Simulation summary

Formula	Case	Method	Remark	Result
titanium incorporated substitutionally at one lattice site 3.4 Å into ferromagnetic nickel from its (100) surface	-	rev-vdW-DF2	-	Ti z-coordinate relative to the top atoms of the clean slab (positive towards vacuum) -3.43 Å; distance of Ti from the ideal lattice position 0.01 Å; r(Ti–nearest Ni) 2.47 Å; partial charge on Ti from Bader analysis 1.27 e; change in the slab's magnetic moment -3.7 μB; greatest distance moved by a host atom 0.07 Å
hydroxylated α-cristobalite SiO2(101) (single silanols, 4.9 OH/nm²)	surface O atom (bonded to H and Si, and to Zr of the adsorbate; level with the adsorbate-free surface's top heavy atom) beside the adsorbed product of the step O-Zr(NMe2)3* + H2O → O-Zr(NMe2)2(OH)* + HNMe2 (earlier: Zr(NMe2)4 binds at O-H and loses NMe2 as HNMe2), adsorbed at an areal density of 0.61/nm²	r2SCAN on r2SCAN+rVV10 geometries	the product may have lower forms	initial-state Bader charge of O (no core hole) -1.46 e; QTAIM charge of O in the presence of the core hole, including the hole's charge -1.03 e